{"formula": "monoclinic MgCdVO4", "sg": "#8", "xc": "OFR2", "maximum spin magnetic moment on a single atom [μB]": 0.988}
{"formula": "TaIrCoAl", "sg": "R3m", "case": "-2% biaxial strain in the (110) plane", "xc": "HSE06", "maximum spin magnetic moment on a single atom [μB]": 1.791}